Computed values

scalar-relativistic r2SCAN run on two-atom system of uncharged As and Bi in free space, pair energy minus the sum of the isolated-atom energies, lowest state found (remark: not checked against measurements; lacks spin-orbit coupling, which matters here) finished: interaction energy (1.1 Å apart) = 150.3 eV, interaction energy (1.2 Å apart) = 96.75 eV, interaction energy (1.3 Å apart) = 62.82 eV, interaction energy (1.4 Å apart) = 40.68 eV, interaction energy (1.5 Å apart) = 25.90 eV, interaction energy (1.6 Å apart) = 15.89 eV
scalar-relativistic r2SCAN run on two-atom system of uncharged La and Bi in free space, pair energy minus the sum of the isolated-atom energies, lowest state found (remark: not checked against measurements; r2SCAN's free La atom has a configuration that isn't the lowest in CCSD(T); lacks spin-orbit coupling, which matters here) finished: interaction energy (2 Å apart) = 7.937 eV, interaction energy (2.2 Å apart) = 2.079 eV, interaction energy (2.4 Å apart) = -0.962 eV, interaction energy (2.6 Å apart) = -2.224 eV